First-principles data

At the a collision-limit estimate on PBE0-D3(BJ) level, the gas-phase reaction VO(OEt)3 → VO(OEt)2 + OEt (remark: not checked against measurements) shows an upper-limit estimate of log10(k∞ / s⁻¹) at T = 200 °C of -17.0, an upper-limit estimate of log10(k∞ / s⁻¹) at T = 300 °C of -10.5 and an upper-limit estimate of log10(k∞ / s⁻¹) at T = 400 °C of -6.0.
At the PBE0-D3(BJ)//ωB97X-D3(BJ) level, gaseous GaMe2Br (name: bromodimethylgallium) shows a first vertical ionization energy of 9.49 eV.
At the PBE0-D3(BJ)//ωB97X-D3(BJ) level, the appearance of F⁺ from gaseous InHF2 under electron impact (co-products: InHF + 2 e⁻) (remark: not checked against measurements) shows an Eth (thermochemical, 0 K) of 22.03 eV.
According to r2SCAN+rVV10, silicon-doped wurtzite AlN (12.5% of the cation sites) with 4.17% compensating cation vacancies (σ = 0, single SQS configuration, Al40Si6N48) has an average Born effective charge of Al perpendicular to the c axis of 2.56 e, an average Born effective charge of Al along the c axis of 2.71 e, an average Born effective charge of Si perpendicular to the c axis of 3.07 e, an average Born effective charge of Si along the c axis of 3.17 e, an average Born effective charge of N perpendicular to the c axis of -2.51 e and an average Born effective charge of N along the c axis of -2.66 e.
According to r2SCAN, an O atom (bonded to 3 Ga; 3.54 Å from the defect) at an O vacancy (charge 0; the missing O was bonded to 2 Ga and 2 Zn; nearest metals Ga at 1.5 Å, Ga at 1.7 Å, Zn at 2.5 Å, Zn at 2.6 Å and Ga at 3.3 Å) in amorphous Ga-Zn-O with Ga:Zn = 5:1 (remark: such values missed their lab check; a learned potential made the glass) has a nuclear quadrupole coupling constant C_Q of ¹⁷O of 5.14 MHz and an EFG asymmetry parameter η of 0.22.
At the r2SCAN+rVV10 level, the reaction Ga* + 3 F* + HI(g) → Ga vacancy + GaF2I(g) + HF(g) at a top Ga atom (originally bonded to 3 F and 2 O) on fluorinated (010)-oriented beta-phase Ga2O3, fluorine areal density 11.6×10¹⁴ cm⁻² (A = 1.37 nm² per surface cell) (remark: this method missed its lab check on which materials etch; the surface is metastable, as it has a lower form) shows an overall reaction energy per atom removed of 4.33 eV.
At the DD-r2SCAN level, a Sr-for-Hf substitution (Sr(Hf)) in ferroelectric orthorhombic hafnium dioxide (global-minimum configuration found for each charge state) (remark: not checked against measurements) shows a lowest principal value of the force dipole tensor at defect charge q = 0 (positive when it dilates the crystal) of 16.8 eV, a median of the three elastic dipole tensor eigenvalues for the defect with charge 0 (positive when the crystal tends to expand) of 19.1 eV and a maximum eigenvalue of the elastic dipole tensor Pij for q = 0 (positive = expansive) of 26.5 eV.
At the rev-vdW-DF2 level, Zn-substituted θ-CuAl2(001) (Al-terminated, one Al → Zn, site depth 2.3 Å) (remark: this method missed its lab check on pure metals; run without spin, though it may be magnetic) shows a substitutional formation energy E_form (Zn supplied by solid zinc, Al removed to solid aluminum) of 0.24 eV and an E_seg (vs. equivalent site 4.7 Å deep, negative when this site is preferred) of -0.01 eV.